First-principles data

compound, symmetry, theory, remark, calculated bandgap energy [eV]
InGaAlBAs4, I-4, LDA, -, 0.77
SnGe5, Imm2, HSE06, doubtful, 0.20